Calculated properties

crystal & space group & system & theory & remark & lowest stable defect charge state [e] \\
\hline
tetragonal GaAlSb$_2$ & P$\bar{4}$m2 & Cr on the Al site, chemically ordered alloy & r2SCAN+rVV10 with HSE06 band edges & a charge may not be stable; a further charge may be stable; this method missed its lab check & -2 \\
monoclinic ScAl$_7$N$_8$ & Cm & W interstitial, chemically ordered alloy & r2SCAN with HSE06 band edges & a lower state may be missing & -2 \\
cubic InAl$_3$P$_4$ & P$\bar{4}$3m & Cr on the In site, chemically ordered alloy & r2SCAN with HSE06 band edges & a charge may not be stable; this method missed its lab check & -2 \\
BiSbTe3 & P2/m & Pd on Bi's site, an ordered alloy & hybrid DFT (HSE06) & a charge may not be stable; a further charge may be stable; this method missed its lab check & -3 \\
o-hafnium oxide & Pca2$_1$ & Ir on the Hf site & hybrid DFT (HSE06) & - & -5 \\
magnesium aluminate spinel & - & Ar interstitial & hybrid DFT (HSE06) & a lower state may be missing; the carriers may be the host's own; a further charge may be stable; this method missed its lab check & 0.00 \\
Al7BN8 & Cm & Ni on Al's site, an ordered alloy, on the 4b site with 4 N neighbours at a mean 1.90 Å & DD-RSH-CAM & this method missed its lab check & -2 \\
zinc-blende cadmium telluride & - & Sb on the Cd site & DD-RSH-CAM & a lower state may be missing; a charge may not be stable; a further charge may be stable & -1 \\
B-tantalum pentoxide & C2/c & Pt on the Ta site & r2SCAN with HSE06 band edges & a further charge may be stable & -5 \\
luzonite Ga$_3$AlAs$_4$ & P$\bar{4}$3m & Nb on the Ga site, chemically ordered alloy & r2SCAN with HSE06 band edges & - & 0.00 \\
Ge4Se3S & P-1 & Si on S's site, an ordered alloy & hybrid DFT (HSE06) & a further charge may be stable & -2 \\
rhombohedral aluminum fluoride & - & Ar interstitial & r2SCAN with HSE06 band edges & a lower state may be missing; a further charge may be stable & 0.00 \\
bromellite (beryllium oxide) & - & K interstitial & DD-RSH-CAM & a lower state may be missing; the carriers may be the host's own; the guest may have taken a host atom's site; a further charge may be stable; this method missed its lab check & 0.00 \\
rutile MgF2 & P42/mnm & Bi on Mg's site & hybrid DFT (HSE06) & - & -3 \\
cubic MgZn$_3$Se$_4$ & P$\bar{4}$3m & As on the Zn site, chemically ordered alloy & r2SCAN with HSE06 band edges & - & -1 \\
alpha-bismuth selenide & - & C interstitial & DD-RSH-CAM & a charge may not be stable; a lower state may be missing; a further charge may be stable; this method missed its lab check & -2 \\